First-principles data

Formula	Space group	Method	Remark	Alloy formation enthalpy from the P-3m1 parent compounds BaSi2 and SrSi2 [meV per atom]
BaSrSi4	P2/m	hybrid DFT (HSE06)	doubtful: it includes the strain energy of another functional's geometry	3.296